DFT results

- triclinic AuFeBr₃Cl [P1]: r2SCAN+U+rVV10 average volume per atom 29.7 Å³/atom
- Tl2PuSnTe4 [P2/m]: r2SCAN+rVV10 n(Sn 5s) per atom summed over filled states 1.8, centroid of the occupied Sn 5s PDOS (EF = 0) -5.92 eV, n(Sn 5p) per atom summed over filled states 1.9, n(Te 5s) per atom summed over filled states 1.7, centroid of the occupied Te 5s PDOS (EF = 0) -10.77 eV, n(Te 5p) per atom summed over filled states 4.3